{"formula": "Ti7TaC4", "sg": "R3m", "xc": "MACE-MPA-0 (machine-learned potential)", "GH [GPa]": 59.63, "VRH-averaged elastic modulus E [GPa]": 158.2, "elastic stiffness c11 [GPa]": 267.9, "elastic stiffness c12 [GPa]": 116.2, "elastic stiffness c13 [GPa]": 81.92, "elastic stiffness c33 [GPa]": 271.1}